Na3AsS4 [I-42m] / GW (G0W0 from PBEsol) / theoretical band-gap energy: 4.22 eV